Computed values

[PBEsol] Mn2CoAl in F-43m, +1.5% shear strain between [110] and [001] (remark: doubtful): lowest optical phonon at the zone centre (negative if imaginary) = 252.9 cm⁻¹
[PBEsol] SrCaLa4In2N2 in I4/mmm, +3.6% uniaxial strain along [110] (remark: doubtful: the average over energy may be far from the value at the Fermi level itself, and can even change the other way): density of states within about 0.2 eV of the Fermi level = 0.537 states/eV per atom
[HSE06] rock-salt HfN in Fm-3m, +3.6% shear strain between [001] and [110] (remark: without LO-TO splitting): highest zone-center phonon frequency = 512 cm⁻¹
[PBEsol] NbTiC2 in #123: resistivity at 300 K = 16 μΩ cm
[PBEsol] Mg2AsI in #160 (remark: without LO-TO splitting): highest zone-center phonon frequency = 279 cm⁻¹
[r²SCAN-L] YBaCuFeO5 in #99 (remark: not the ground state): computed band gap = 0.0 eV
[r2SCAN] Au3TaSe2Te2 in #35: mean electron effective mass = 0.25 electron masses
[r2SCAN] TaNiTi2 in #123: formation energy = -0.2 eV per atom
[HSE06] ZrHgSe2 in R-3m: computed smallest direct gap = 0.840 eV
[HSE06] Mg4ZnCdS6 in #12: computed band gap = 2.6 eV
[HSE03] Sc2Co3Ga in #166, external pressure of 2.5 GPa (remark: without LO-TO splitting): highest zone-center phonon frequency = 371 cm⁻¹
[PET-MAD-S 1.6+D3(BJ) (machine-learned potential)] Na4RaP2 in #166, -3% [1-100] uniaxial strain, lateral dimensions fixed (remark: without LO-TO splitting): highest zone-center phonon frequency = 280 cm⁻¹